{"compound": "the reaction H2O2* → OOH* + H* on Mo(110) precovered with 10.7 O per nm²", "system": "1.12 nm² cell", "method": "harmonic transition-state theory on r2SCAN+rVV10//rev-vdW-DF2", "remark": "the same calculation in rev-vdW-DF2 missed its lab check on clean surfaces' barriers; the layer has a lower arrangement that the search missed; any barrier to entering the layer is left out; only an estimate, as no saddle converged", "log10(s_r) at 300 °C, with s_r the reactive sticking coefficient without blocking by the layer": -1.9}